tetragonal GaZrSc in #107
functional: GGA-PBEsol
density of states within about 0.2 eV of the Fermi level: 0.722 states/eV per atom
mean Fermi velocity: 3.328 10⁵ m/s
shear modulus (Hill average): 45.09 GPa
Young's modulus (Hill average): 116.5 GPa
elastic constant C11: 149.4 GPa
elastic constant C12: 43.75 GPa

cubic Pt6Mg2B in #225
functional: LDA
density of states within about 0.2 eV of the Fermi level: 0.519 states/eV per atom

orthorhombic MoP2 in #36, sheared by +6.75% between the [001] and [010] axes
functional: HSE06
density of states within about 0.2 eV of the Fermi level: 0.118 states/eV per atom
energy relative to the unstrained cell: 35.58 meV/atom
shear stress: 11.63 GPa

tetragonal Ir5V in #123, keeping the VPt5 lattice
functional: LDA
density of states within about 0.2 eV of the Fermi level: 0.982 states/eV per atom

orthorhombic SnCdCu2S2Te2 in #42, at 1 GPa
functional: LDA
density of states within about 0.2 eV of the Fermi level: 0.087 states/eV per atom

tetragonal CdRhHf4 in #123
functional: rev-vdW-DF2
density of states within about 0.2 eV of the Fermi level: 0.654 states/eV per atom

orthorhombic Al4PdNiRu4 in #38, uniaxial strain ε = -0.5% along [001]
functional: WC
density of states within about 0.2 eV of the Fermi level: 1.087 states/eV per atom

orthorhombic Lu3GeSe2 in #71, keeping the Sc3GeSe2 lattice
functional: r²SCAN-L
density of states within about 0.2 eV of the Fermi level: 0.236 states/eV per atom

rhombohedral W3Ta2 in #166
functional: GGA-PBEsol
density of states within about 0.2 eV of the Fermi level: 0.503 states/eV per atom

tetragonal RuPtW in #129
functional: r²SCAN
density of states within about 0.2 eV of the Fermi level: 0.575 states/eV per atom
Drude plasma energy (mean over directions): 5.508 eV
Drude plasma energy (in the basal plane): 6.423 eV
resistivity times mean free path, ρλ (mean over directions): 9.708 10⁻¹⁶ Ω m²
resistivity times mean free path, ρλ (in the basal plane): 7.097 10⁻¹⁶ Ω m²
resistivity times mean free path, ρλ (along c): 36.72 10⁻¹⁶ Ω m²

Ti6Ga2C in P4/mmm, +2% uniaxial strain along [001]
functional: rMS-RPBEl
density of states within about 0.2 eV of the Fermi level: 0.979 states/eV per atom

tetragonal Sn2Au2Ba in #139
functional: MS-PBEl
density of states within about 0.2 eV of the Fermi level: 0.442 states/eV per atom